{"compound": "IGZO", "space_group": "P2/m, no. 10", "system": "H(i)–V(Zn) center, Ga and Zn ordered in rows, charge 0, spin 1/2, about C1 symmetry, nucleus: In with 6 O at 2.14 to 2.24 Å, 3.08 Å from the atom with the most spin", "method": "DD-PBE0 on HSE06 geometries", "remark": "this charge is never the stable one; the isotropic part lacks core polarization", "A_iso(¹¹⁵In) [MHz]": -19.5, "anisotropic ¹¹⁵In hyperfine interaction constant b (A∥ = a + 2b) [MHz]": -0.69}
{"compound": "the gas-phase reaction Nb(O)Et3 → Nb(O)HEt2 + C2H4", "method": "r²SCAN-D4//PBE0-D3(BJ)", "remark": "not checked against measurements", "reaction enthalpy at 298 K [kJ mol⁻¹]": 120.5}
{"compound": "free-standing (101) slab of polar orthorhombic (Pca21) ZrO2 with 8 cation layers", "system": "polar axis [001], coverage of 4 H2O per 37 Å² on each face, with 1 H⁺ per 37 Å² shifted from the positive face to the negative face", "method": "r²SCAN+rVV10", "remark": "not checked against measurements; some molecules are loosely bound and turn easily; sensitive to the arrangement of H", "difference in vacuum energy level, positively poled face minus negatively poled face [eV]": 1.29, "shift in bulk-based ionization potential from the bare-slab value (averaged over both surfaces) [eV]": -1.03}
{"compound": "bare α-Al2O3(0001)", "system": "surface O atom (bonded to 2 Al, and to Si of the adsorbate; 0.3 Å above the adsorbate-free surface's top heavy atom) beside intact adsorbed SiH2(NHtBu)2, coverage 0.73 per nm²", "method": "r²SCAN ΔSCF on r²SCAN+rVV10 geometries", "remark": "its lab check passed, but had no case like this; partly dissociated, with a bond stretched by over 18%; a bond of the surface opens", "oxygen 1s ionisation energy referred to the adsorbate-free surface's vacuum level after calibration against a single measured line [eV]": 536.70, "O 1s BE shift from the substrate signal [eV]": 1.36, "initial-state component of the O 1s binding energy shift with respect to the substrate line [eV]": 1.31, "final-state relaxation term in BE(O 1s) − BE(substrate O 1s) [eV]": 0.05}